Simulation summary

amorphous Al₂SiO₅ network, reaction Al-O + H2O → Al-OH + H-O of one molecule with one Al-O bond, one scissile bond of 1.92 Å selected for a low-lying transition state, with 5 O around the target Al and 3 Al around the leaving O, whose other bonds are at 124° and 127° to it / PBE0-D3(BJ) on r2SCAN+rVV10 geometries (remark: a learned potential made the glass) / calculated electronic gap of the cell at k = 0 before the gas molecule enters 6.62 eV / calculated supercell band gap at Γ with the unreacted molecule nearby 6.62 eV / calculated Γ-point band gap of the product supercell 6.78 eV
amorphous Al3O3N, reaction Al-N + H2O → Al-OH + H-N of one molecule with one Al-N bond, at one 1.88 Å bond picked for a low product, with the attacked Al bonded to 4 O and 1 N, and the leaving N to 4 Al at angles of 89°, 109° and 110° to the bond / r2SCAN+rVV10 (remark: a learned potential made the glass; the molecule splits at another bond first; the attacked bond doesn't fully break) / calculated Γ-point band gap of the product supercell 3.87 eV
borophosphosilicate glass (Si₂₈B₆P₄O₇₅, B:P:Si = 3:2:14), reaction B-O + HCl → B-Cl + H-O of one molecule with one B-O bond, single site chosen for a low-energy product: bond length 1.35 Å, B under attack bound to 3 O, departing O bound to 1 B and 1 Si with a bond angle of 134° / PBE0-D3(BJ) on r2SCAN+rVV10 geometries (remark: the glass is a bond-switching model; the attacked bond doesn't fully break) / calculated transition-state band gap at Γ 6.96 eV / calculated Γ-point band gap of the product supercell 7.55 eV
amorphous Al₂O₃ network, reaction Al-O + HBr → Al-Br + H-O of one molecule with one Al-O bond, for one representative 1.79 Å Al–O bond, attacked Al coordinated by 4 O, leaving O by 3 Al, at 125° and 134° to the breaking bond / PBE0-D3(BJ) on r2SCAN+rVV10 geometries (remark: a learned potential made the glass; the molecule falls apart with no barrier) / calculated Γ-point band gap of the product supercell 5.72 eV
amorphous Na2Si2O5, reaction Si-O + H2O → Si-OH + H-O of one molecule with one Si-O bond, at one 1.63 Å bond picked as typical, with the attacked Si bonded to 4 O, and the leaving O to 2 Si and 1 Na at angles of 117° and 122° to the bond / PBE0-D3(BJ) on r2SCAN+rVV10 geometries (remark: a learned potential made the glass) / calculated electronic gap of the cell at k = 0 before the gas molecule enters 6.00 eV / calculated supercell band gap at Γ with the unreacted molecule nearby 6.03 eV / calculated Γ-point band gap of the product supercell 5.69 eV
amorphous Si4O5N2, reaction Si-N + HF → Si-F + H-N of one molecule with one Si-N bond, at one 1.62 Å bond picked for a low transition state, with the attacked Si bonded to 3 N and 1 O, and the leaving N to 2 Si at an angle of 142° to the bond / PBE0-D3(BJ) on r2SCAN+rVV10 geometries (remark: a learned potential made the glass) / calculated electronic gap of the cell at k = 0 before the gas molecule enters 5.80 eV / calculated supercell band gap at Γ with the unreacted molecule nearby 6.18 eV
amorphous AlN, reaction Al-N + NH3 → Al-NH2 + H-N of one molecule with one Al-N bond, at one 2.06 Å bond picked for a low transition state, with the attacked Al bonded to 5 N, and the leaving N to 4 Al at angles of 99°, 116° and 137° to the bond / PBE0-D3(BJ) on r2SCAN+rVV10 geometries (remark: a learned potential made the glass) / calculated electronic gap of the cell at k = 0 before the gas molecule enters 4.21 eV / calculated supercell band gap at Γ with the unreacted molecule nearby 4.28 eV / calculated transition-state band gap at Γ 4.28 eV / calculated Γ-point band gap of the product supercell 4.27 eV
hydrogenated amorphous silicon carbonitride (a-SiCN:H, 39 at.% H, Si₃₆N₂₂C₂₈H₅₄ cell), reaction Si-H + H2O → Si-OH + H2 of one molecule with one Si-H bond, at one 1.48 Å bond picked for a low product, with the attacked Si bonded to 2 H, 1 N and 1 C, and the leaving H to 1 Si / PBE0-D3(BJ) on r2SCAN+rVV10 geometries (remark: the glass is a bond-switching model) / calculated electronic gap of the cell at k = 0 before the gas molecule enters 5.49 eV / calculated supercell band gap at Γ with the unreacted molecule nearby 5.36 eV / calculated transition-state band gap at Γ 5.44 eV / calculated Γ-point band gap of the product supercell 5.58 eV
hydrogenated amorphous silicon carbonitride (a-SiCN:H, 21 at.% H, Si₄₆N₃₂C₂₆H₂₈ cell), reaction Si-H + HF → Si-F + H2 of one molecule with one Si-H bond, local environment of one 1.48 Å bond selected for low product-state energy: target Si linked to 1 H and 3 N, outgoing H to 1 Si / r2SCAN+rVV10 (remark: the glass is a bond-switching model; this glass's gap and easiest reactions may be those of defects) / calculated electronic gap of the cell at k = 0 before the gas molecule enters 3.15 eV / calculated supercell band gap at Γ with the unreacted molecule nearby 3.13 eV / calculated transition-state band gap at Γ 3.13 eV / calculated Γ-point band gap of the product supercell 3.14 eV
amorphous HfSiO₄ network, reaction Si-O + H2O → Si-OH + H-O of one molecule with one Si-O bond, attack on Si with 4 O ligands, at one bond of length 1.59 Å selected for a low TS, leaving O attached to 1 Si and 1 Hf at 117° relative to the bond / PBE0-D3(BJ) on r2SCAN+rVV10 geometries (remark: a learned potential made the glass) / calculated electronic gap of the cell at k = 0 before the gas molecule enters 6.72 eV / calculated supercell band gap at Γ with the unreacted molecule nearby 6.81 eV
SiO₂ (amorphous, Si:OH = 6:1, model formula Si₃₆O₇₅H₆), reaction Si-OH + H2O → Si-OH + H2O of one molecule with one Si-OH bond, single reaction site chosen for low E_product, 1.62 Å bond, first shell of attacked Si: 4 O, of leaving O: 1 H and 1 Si, θ(Si–O–H) = 116° / PBE0-D3(BJ) on r2SCAN+rVV10 geometries (remark: the glass is a bond-switching model; leaves out any barrier to the bond's final parting) / calculated transition-state band gap at Γ 7.84 eV
hydrogen-free a-SiOC containing 9 at.% carbon (Si₄₂C₁₀O₆₄ cell), reaction Si-C + NH3 → Si-NH2 + H-C of one molecule with one Si-C bond, at one 1.96 Å bond picked for a low product, with the attacked Si bonded to 3 O and 1 C, and the leaving C to 4 Si at angles of 105°, 106° and 127° to the bond / PBE0-D3(BJ) on r2SCAN+rVV10 geometries (remark: the glass is a bond-switching model; the highest of 3 saddles; a higher saddle may lie on the way) / calculated transition-state band gap at Γ 5.19 eV
porous organosilicate glass (SiCOH) with two methyl groups to three Si (modelled as Si27C18O45H54), reaction Si-CH3 + HF → Si-F + CH4 of one molecule with one Si-CH3 bond, at one 1.84 Å bond picked for a low transition state, with the attacked Si bonded to O at 1.62, O at 1.62, O at 1.63 and C at 1.84 Å, and the leaving C to H at 1.09, H at 1.10, H at 1.10 and Si at 1.84 Å at angles of 110°, 111° and 111° to the bond / PBE0-D3(BJ) on r2SCAN+rVV10 geometries (remark: the glass is a bond-switching model) / calculated electronic gap of the cell at k = 0 before the gas molecule enters 7.82 eV / calculated supercell band gap at Γ with the unreacted molecule nearby 7.85 eV / calculated transition-state band gap at Γ 7.77 eV / calculated Γ-point band gap of the product supercell 7.92 eV
amorphous ZrO₂ network, reaction Zr-O + HCl → Zr-Cl + H-O of one molecule with one Zr-O bond, for one representative 2.05 Å Zr–O bond, attacked Zr coordinated by 7 O, leaving O by 3 Zr, at 98° and 140° to the breaking bond / PBE0-D3(BJ) on r2SCAN+rVV10 geometries (remark: a learned potential made the glass; the molecule falls apart with no barrier; the attacked bond doesn't fully break) / calculated Γ-point band gap of the product supercell 5.45 eV
amorphous Si₂N₂O network, reaction Si-O + H2 → Si-H + H-O of one molecule with one Si-O bond, at a typical Si–O–Si linkage of 145°, breaking bond 1.6 Å, target Si bonded to 3 O and 1 N, leaving O to 2 Si / PBE0-D3(BJ) on r2SCAN+rVV10 geometries (remark: a learned potential made the glass) / calculated electronic gap of the cell at k = 0 before the gas molecule enters 4.96 eV / calculated supercell band gap at Γ with the unreacted molecule nearby 4.99 eV
amorphous SiOCN (hydrogen content 11 at.%, cell composition Si₄₀O₄₀N₁₈C₁₀H₁₄), reaction Si-N + NH3 → Si-NH2 + H-N of one molecule with one Si-N bond, attack on Si with 1 O, 2 N and 1 C ligands, at one bond of length 1.8 Å selected for a low TS, leaving N bridging 3 Si at 111° and 131° relative to the bond / PBE0-D3(BJ) on r2SCAN+rVV10 geometries (remark: the glass is a bond-switching model) / calculated electronic gap of the cell at k = 0 before the gas molecule enters 6.46 eV / calculated supercell band gap at Γ with the unreacted molecule nearby 6.44 eV / calculated transition-state band gap at Γ 5.75 eV / calculated Γ-point band gap of the product supercell 6.51 eV